DFT results

dried amorphous SiO2, with strained, exposed Si and 1.4 free OH per nm², C atom (bonded to 3 H and N; one of 4 alike) of intact adsorbed Zr(NEtMe)4, coverage 0.69 per nm²
functional: PBEsol ΔSCF on r2SCAN+rVV10 geometries
remark: its lab check passed, but had no case like this; one small patch, and a learned potential made the glass; the surface is metastable, as it has a lower form; at best metastable, as a reacted form is lower
core-level C 1s binding energy (from the vacuum level of the adsorbate-free surface, calibrated to one measured line): 291.03 eV

hydroxylated m-HfO$_2$($\bar{1}$11) with 2.3 terminal OH, 2.3 bridging OH and 2.3 H$_2$O per nm², C atom (bonded to 2 O and C) of intact adsorbed acetic acid, surface concentration Γ = 0.76 nm⁻²
functional: PBEsol ΔSCF on r2SCAN+rVV10 geometries
remark: its lab check passed, but had no case like this; at best metastable, as a reacted form is lower; less sure, as electrons probably drifted into a level that the hole pulls down
core-level C 1s binding energy (from the vacuum level of the adsorbate-free surface, calibrated to one measured line): 293.96 eV

bare Mo(110) slab, C atom (bonded to H and C, and to 3 Mo of the surface; one of 2 alike) of intact adsorbed C2H2, surface concentration Γ = 0.89 nm⁻²
functional: r2SCAN ΔSCF on r2SCAN+rVV10 geometries
core-level C 1s binding energy (from the Fermi level, calibrated to one measured line): 283.54 eV

bare Ir(111), C atom (bonded to H and 2 C, and to Ir of the surface; C-C 1.44 to 1.48 Å, C-surface Ir 2.21 Å) of intact adsorbed (1,3-cyclohexadiene)(methylcyclopentadienyl)iridium, coverage 0.98 per nm²
functional: PBEsol ΔSCF on r2SCAN+rVV10 geometries
remark: its lab check passed, but had no case like this; partly dissociated, with a bond stretched by over 18%
core-level C 1s binding energy (from the Fermi level, calibrated to one measured line): 284.25 eV

β-Si3N4(0001) with 6.0 NH2 and 6.0 NH per nm², C atom (in a molecule with no bond to the surface; bonded to N and 3 C; one of 2 alike) of intact adsorbed SiH2(NHtBu)2, coverage 0.67 per nm²
functional: r2SCAN ΔSCF on r2SCAN+rVV10 geometries
remark: its lab check passed, but had no case like this
core-level C 1s binding energy (from the vacuum level of the adsorbate-free surface, calibrated to one measured line): 290.32 eV

bare wurtzite ZnO(10$\bar{1}$0) surface, C atom (in C2H6N; bonded to 3 H and N; one of 2 alike) of the adsorbed product of the step Zr(NMe2)4 → Zr(NMe2)3* + NMe2*, surface concentration Γ = 0.75 nm⁻²
functional: PBEsol ΔSCF on r2SCAN+rVV10 geometries
remark: its lab check passed, but had no case like this; the product may have lower forms
core-level C 1s binding energy (from the vacuum level of the adsorbate-free surface, calibrated to one measured line): 290.20 eV